Simulation summary

reaction Ru(EtCp)(dmpd)* + O* → Ru(CH3C(CH)CHC(CH2)CH3)(EtCp)* + OH* on Ru(0001) precovered with 7.5 O per nm², 1.59 nm² cell, dmpd: 2,4-dimethylpentadienyl; harmonic transition-state theory on rev-vdW-DF2 (remark: this method missed its lab check on clean surfaces' barriers; may be too fast, as any rise to the separated fragments isn't counted); log10 of the forward rate constant in s⁻¹ (200 °C, per site at unit coverages) 6.8; log10 of the forward rate constant in s⁻¹ (300 °C, per site at unit coverages) 7.9; log10 of the forward rate constant in s⁻¹ (400 °C, per site at unit coverages) 8.8
loss of one Cl atom from adsorbed RhCl(CO)2 to the Rh(111) surface, leaving Rh(CO)2* and Cl*, at a NH precoverage of 4.0 per nm², in-plane cell area 1.01 nm²; harmonic transition-state theory on r2SCAN+rVV10//rev-vdW-DF2 (remark: the same calculation in rev-vdW-DF2 missed its lab check on clean surfaces' barriers; the slab's lower magnetic state isn't used; may be too fast, as any rise to the separated fragments isn't counted); log10 of the forward rate constant in s⁻¹ (200 °C) 6.6; log10 of the forward rate constant in s⁻¹ (300 °C) 7.8; log10 of the forward rate constant in s⁻¹ (400 °C) 8.6; log10 of the reaction probability per collision from the gas (300 °C, if the layer doesn't block it) 0.0
aluminum–ligand bond scission Al(N(CH3)2)F2* → AlF2* + N(CH3)2* on Al/Rh-terminated RhAl(110); harmonic transition-state theory on r2SCAN+rVV10//rev-vdW-DF2 (remark: the same calculation in rev-vdW-DF2 missed its lab check on barriers); log10 of the forward rate constant in s⁻¹ (200 °C) 5.1; log10 of the forward rate constant in s⁻¹ (300 °C) 6.5; log10 of the forward rate constant in s⁻¹ (400 °C) 7.5; log10 of the backward rate constant in s⁻¹ (300 °C, per site at unit coverages) 9.5; log10 of the reaction probability per collision from the gas (300 °C) 0.0
aluminum–ligand bond scission Al(CH3CH(CH2)CH3)(CH2CHCH2)* → Al(CH2CHCH2)* + CH3CH(CH2)CH3* on Al/Ni-terminated NiAl(110); harmonic transition-state theory on rev-vdW-DF2 (remark: this method missed its lab check on barriers); log10 of the forward rate constant in s⁻¹ (200 °C) 5.9; log10 of the forward rate constant in s⁻¹ (300 °C) 7.1; log10 of the forward rate constant in s⁻¹ (400 °C) 7.9; log10 of the backward rate constant in s⁻¹ (300 °C, per site at unit coverages) 11.0
the reaction PO* → O* + P* on Al-terminated γ-TiAl(110); harmonic transition-state theory on rev-vdW-DF2 (remark: this method missed its lab check on barriers); log10 of the forward rate constant in s⁻¹ (200 °C) 12.7; log10 of the forward rate constant in s⁻¹ (300 °C) 12.7; log10 of the forward rate constant in s⁻¹ (400 °C) 12.7; log10 of the backward rate constant in s⁻¹ (300 °C, per site at unit coverages) -4.8
reaction Mo((CH3)3CN)2(N(CH3)2)2* → Mo((CH3)3CN)2(N(CH3)2)* + N(CH3)2* on Mo(110) precovered with 9.1 O per nm², in-plane cell area 1.75 nm²; harmonic transition-state theory on optB88-vdW//rev-vdW-DF2 (remark: the same calculation in rev-vdW-DF2 missed its lab check on clean surfaces' barriers; the layer rearranges into a higher form than its reference, and a lower one may exist; the saddle has no imaginary mode on a rigid slab; may be too fast, as any rise to the separated fragments isn't counted); log10 of the forward rate constant in s⁻¹ (200 °C) 11.1; log10 of the forward rate constant in s⁻¹ (300 °C) 11.6; log10 of the forward rate constant in s⁻¹ (400 °C) 11.9
Ti(CH3)Br3(a) → TiBr3(a) + CH3(a) at the Al-terminated Al3Ti(110) surface; harmonic transition-state theory on rev-vdW-DF2 (remark: this method missed its lab check on barriers; a stray imaginary mode, so a lower structure may lie near; no saddle was found on the path); log10 of the forward rate constant in s⁻¹ (200 °C) 9.3; log10 of the forward rate constant in s⁻¹ (300 °C) 10.3; log10 of the forward rate constant in s⁻¹ (400 °C) 11.1
the reaction NH* → H* + N* on Co/Si-terminated CoSi2(110); harmonic transition-state theory on optB88-vdW//rev-vdW-DF2 (remark: the same calculation in rev-vdW-DF2 missed its lab check on barriers); log10 of the forward rate constant in s⁻¹ (200 °C) -3.2; log10 of the forward rate constant in s⁻¹ (300 °C) -0.4; log10 of the forward rate constant in s⁻¹ (400 °C) 1.6; log10 of the backward rate constant in s⁻¹ (300 °C, per site at unit coverages) 6.5
step in which adsorbed W(CH3)Cl4 and adsorbed H react to give adsorbed WCl4 and adsorbed CH4 on W(110); harmonic transition-state theory on optB88-vdW//rev-vdW-DF2 (remark: the same calculation in rev-vdW-DF2 missed its lab check on barriers; the path may rise further; only an estimate, as no saddle converged); log10 of the forward rate constant in s⁻¹ (200 °C, per site at unit coverages) -1.6; log10 of the forward rate constant in s⁻¹ (300 °C, per site at unit coverages) 1.0; log10 of the forward rate constant in s⁻¹ (400 °C, per site at unit coverages) 2.9; log10 of the backward rate constant in s⁻¹ (300 °C, per site at unit coverages) -0.2
cleavage of SiF3CH3* into CH3* and SiF3* on δ-Ni2Si(100) terminated by Ni (axis convention b < a < c); harmonic transition-state theory on rev-vdW-DF2 (remark: this method missed its lab check on barriers); log10 of the forward rate constant in s⁻¹ (200 °C) 4.2; log10 of the forward rate constant in s⁻¹ (300 °C) 5.5; log10 of the forward rate constant in s⁻¹ (400 °C) 6.3; log10 of the backward rate constant in s⁻¹ (300 °C, per site at unit coverages) 4.6; log10 of the reaction probability per collision from the gas (300 °C) -6.9
reaction Al(CH3CH(CH2)CH3)2(Me-amd)* → Al(CH3CH(CH2)CH3)2* + Me-amd* on Al-terminated θ-CuAl2(001), Me-amd: N,N'-dimethylacetamidinate; harmonic transition-state theory on RPBE//rev-vdW-DF2 (remark: the path may rise further; only an estimate, as no saddle converged; the reactant is unbound in this method, so this means little); log10 of the forward rate constant in s⁻¹ (200 °C) 2.0; log10 of the forward rate constant in s⁻¹ (300 °C) 3.9; log10 of the forward rate constant in s⁻¹ (400 °C) 5.3
CH2CH* → CH2* + CH* on TaN(10-11) (ε phase, N-term.); harmonic transition-state theory on RPBE//rev-vdW-DF2; log10 of the forward rate constant in s⁻¹ (200 °C) 4.2; log10 of the forward rate constant in s⁻¹ (300 °C) 5.9; log10 of the forward rate constant in s⁻¹ (400 °C) 7.0; log10 of the backward rate constant in s⁻¹ (300 °C, per site at unit coverages) -1.8